Simulation summary

monoclinic HfO2 (space group P21/c), In on Hf's site next to interstitial Cu
functional: PBE0
binding energy of the complex for In_Hf⁻¹ + Cu_i⁺³ ⇌ (In_Hf-Cu_i)⁺² (positive means attraction): 1.09 eV
binding energy of the complex for In_Hf⁻¹ + Cu_i⁺² ⇌ (In_Hf-Cu_i)⁺¹ (positive means attraction): 0.83 eV
binding energy of the complex for In_Hf⁻¹ + Cu_i⁺¹ ⇌ (In_Hf-Cu_i)⁰ (positive means attraction): 0.45 eV

C2H6O6P2Pu(100) slab (space group P2_1/c, monoclinic), outermost layer H, subsurface 2 H
functional: r2SCAN+rVV10
on-site magnetic moment μ of the outermost Pu atoms: 3.54 Bohr magnetons

Ba3Sc4O9(02-27) slab (space group R-3m, rhombohedral), outermost layer Ba3Sc4O9, subsurface Ba3Sc4O9
functional: r²SCAN
calculated surface gap: 2.78 eV

Zn2TeSe (space group P-4m2), F on Te's site
functional: r2SCAN+rVV10 with HSE06 band edges
transition level ε(+1/−1) measured from the VBM: 1.22 eV
transition level ε(+1/−1) measured down from the CBM: 0.77 eV

τ-Co23B6, dilute solid solution of silicon
functional: r²SCAN
remark: it replaces Co
E_sol at the solubility limit: -0.01 eV
volume change ΔV: -1.6 Å³ per solute atom

PrCuSn2(010) slab (space group Cmcm, orthorhombic), outermost layer Sn, subsurface Pr
functional: r²SCAN
work function: 4.83 eV

rutile SnO2 (space group P42/mnm), Si on Sn's site
functional: r2SCAN with HSE06 band edges
zero-phonon line for electron capture in charge state +1: 2.11 eV
Franck–Condon relaxation energy on electron trapping by the +1 charge state: 1.00 eV
average phonon energy for electron capture in charge state +1: 60 meV
Huang–Rhys factor S (lower bound, electron capture, q = +1): 16.6
classical barrier height Eb for radiationless electron capture at defect charge +1: 0.31 eV
peak emission energy Eem for electron capture at charge +1 (if radiative): 1.12 eV

Cu2CdSnSe2S2 (space group Fmm2, orthorhombic), Al incorporated on the Sn sublattice, in the growth environment that most promotes this defect
functional: r2SCAN with HSE06 band edges
formation energy ΔEf with the Fermi level at the center of the bandgap: 0.64 eV

Ba2ZnN2 (space group I4/mmm), Al on Zn's site, in the growth that favours it most
functional: r2SCAN with HSE06 band edges
formation energy ΔEf with the Fermi level at the center of the bandgap: 1.32 eV

HgAu2S2 (space group C2/m, monoclinic)
functional: r2SCAN+rVV10
electron affinity of the monolayer: 2.86 eV
layer thickness d (between outermost atomic centres): 2.80 Å
layer-to-layer distance in the crystal: 2.80 Å
shortest distance between atoms in adjacent layers: 3.43 Å

Ga2TeS2 (space group Cc, monoclinic), Co incorporated on the Ga sublattice, Wyckoff site 4a, x = 0, y = 0.07, z = 0
functional: r2SCAN+rVV10 with HSE06 band edges
number of singly occupied orbitals in the -1 charge state: 3
number of singly occupied orbitals in the -2 charge state: 2

Sr3Ru2O7 (space group I4/mmm), neutral Sr vacancy, site 4e at 0 0 0.18, Sr-rich
functional: r²SCAN
energy of formation with atoms fixed at their unrelaxed positions: 6.41 eV
net magnetic moment change Δμ: 1.9 Bohr magnetons